DFT results

formula, space group, functional, result
orthorhombic Eu₂O₅Ti, -, r²SCAN, effective mass of electrons along the crystallographic b axis 19 mₑ; electron effective mass along the c axis 29 mₑ
Ca2TmBiO6, R3, r²SCAN, me* in the ab plane 0.69 mₑ; electron effective mass along the c axis 0.62 mₑ
Na₂PaS₃ (sodium protactinium sulfide), No. 12, r²SCAN, electron effective mass me* at 6° to [101] 4.7 mₑ; electron effective mass me* at 6° to [10−1] 13 mₑ; effective mass of electrons along the crystallographic b axis 19 mₑ
BaLaAuTe3, Cmcm, r2SCAN+rVV10, electron effective mass along [100] 0.44 mₑ; electron effective mass along the c axis 1.1 mₑ; effective mass of electrons along the crystallographic b axis 1.5 mₑ
Rb₂TlUCl₈ (rubidium thallium uranium chloride), No. 10, r2SCAN+U, electron effective mass me* at 2° to [101] 15 mₑ; effective mass of electrons along the crystallographic b axis 50 mₑ
Ge₂Se₃Sn, No. 11, r2SCAN+rVV10, electron effective mass along a direction 13° from [100] 0.16 mₑ; me* at 13° from the ab-plane normal 0.21 mₑ; effective mass of electrons along the crystallographic b axis 0.31 mₑ
K₂UWO₆ (potassium uranium tungsten oxide), No. 139, r2SCAN+U, me* in the ab plane 3.8 mₑ; electron effective mass along the c axis 1.6 mₑ
AgMnP2O7, P21/c, r2SCAN+U, me* at 11° from the ab-plane normal 4.0 mₑ; effective mass of electrons along the crystallographic b axis 8.1 mₑ; electron effective mass along a direction 11° from [100] 11 mₑ
TlYHgF₆ (thallium yttrium mercury fluoride), No. 149, r²SCAN, me* in the ab plane 1.1 mₑ; electron effective mass along the c axis 1.7 mₑ
PtF5, C2/c, r2SCAN+rVV10, electron effective mass along the c axis 25 mₑ; effective mass of electrons along the crystallographic b axis 27 mₑ
KHgMnBr₅ (potassium mercury manganese bromide), No. 15, r2SCAN+U+rVV10, electron effective mass me* at 11° to [10−1] 0.46 mₑ; effective mass of electrons along the crystallographic b axis 0.69 mₑ; electron effective mass me* at 13° to [101] 0.74 mₑ
C₆H₈MnN₁₀O₂, No. 41, r2SCAN+rVV10, electron effective mass along the c axis 2.8 mₑ; effective mass of electrons along the crystallographic b axis 14 mₑ
SrCaAs2, P-62m, r2SCAN+rVV10, me* in the ab plane 9.0 mₑ; electron effective mass along the c axis 0.095 mₑ
Mg30CoCrO32, P4/mmm, r2SCAN+U, electron effective mass along the c axis 17 mₑ
Mn₅SnO₈ (manganese tin oxide), No. 1, r2SCAN+U, electron effective mass along a direction 4° from [100] 0.66 mₑ; electron effective mass me* at 12° to [01−1] 0.82 mₑ; effective electron mass at 15° to the b* axis 0.96 mₑ
Lu₃RuO₇ (lutetium ruthenium oxide), No. 38, r²SCAN, electron effective mass along [100] 2.2 mₑ; effective mass of electrons along the crystallographic b axis 6.1 mₑ; electron effective mass along the c axis 9.6 mₑ
Y(HSO4)3·H2O, P-1, r²SCAN, electron effective mass me* at 17° to [1−10] 4.9 mₑ; me* (7° from [001]) 8.1 mₑ; electron effective mass me* at 21° to [110] 9.3 mₑ
RbCa2GaO4, Cmcm, r²SCAN, electron effective mass along [100] 0.37 mₑ; electron effective mass along the c axis 0.45 mₑ; effective mass of electrons along the crystallographic b axis 0.54 mₑ
InSnS₃ (indium tin sulfide), No. 162, r2SCAN+rVV10, me* in the ab plane 0.17 mₑ; electron effective mass along the c axis 0.28 mₑ
Cs₄HfSe₄ (cesium hafnium selenide), No. 121, r2SCAN+rVV10, me* in the ab plane 1.1 mₑ; electron effective mass along the c axis 0.74 mₑ
Ni2SbO3, P-1, r2SCAN+U, electron effective mass me* at 25° to [1−10] 0.34 mₑ; electron effective mass me* at 15° to [011] 1.4 mₑ; electron effective mass me* at 15° to [110] 2.6 mₑ
Al₂CaH₁₆N₈, No. 7, r2SCAN+rVV10, electron effective mass me* at 4° to [101] 0.47 mₑ; electron effective mass along a direction 31° from [100] 0.48 mₑ; effective mass of electrons along the crystallographic b axis 0.51 mₑ
BaLaCuS₃ (barium lanthanum copper sulfide), No. 62, r2SCAN+rVV10, effective mass of electrons along the crystallographic b axis 0.42 mₑ; electron effective mass along [100] 0.73 mₑ; electron effective mass along the c axis 1.7 mₑ
C₉H₁₅F₃O₃, No. 173, r2SCAN+rVV10, me* in the ab plane 1.2 mₑ; electron effective mass along the c axis 1.1 mₑ
NaFeV2O7, C2, r2SCAN+U, effective mass of electrons along the crystallographic b axis 4.3 mₑ; electron effective mass me* at 11° to [101] 5.5 mₑ; electron effective mass me* at 12° to [10−1] 15 mₑ
F₆Fe₄O, No. 2, r2SCAN+U, electron effective mass along a direction 27° from [100] 0.54 mₑ; electron effective mass me* at 8° to [01−1] 0.58 mₑ; electron effective mass me* at 8° to [111] 0.61 mₑ
EuRuO₄ (europium ruthenium oxide), No. 60, r²SCAN, electron effective mass along [100] 4.1 mₑ; electron effective mass along the c axis 8.4 mₑ
NaAg2Cl5, Cmcm, r2SCAN+rVV10, electron effective mass along the c axis 0.48 mₑ; effective mass of electrons along the crystallographic b axis 4.1 mₑ
K3PuO4(OH)2·2H2O, P21/c, r²SCAN, effective mass of electrons along the crystallographic b axis 26 mₑ; electron effective mass along the c axis 32 mₑ
BaBeO₇P₂, No. 2, r²SCAN, me* (19° from [001]) 0.49 mₑ; electron effective mass me* at 14° to [1−10] 0.50 mₑ; electron effective mass me* at 18° to [111] 0.57 mₑ
Br₂CaH₂, No. 2, r²SCAN, me* (2° from [001]) 1.7 mₑ; electron effective mass at 16° from the normal to the bc plane 2.3 mₑ; effective electron mass at 3° to the b* axis 3.8 mₑ
Tl2OsBr6, I4/mmm, r2SCAN+rVV10, me* in the ab plane 4.7 mₑ; electron effective mass along the c axis 2.4 mₑ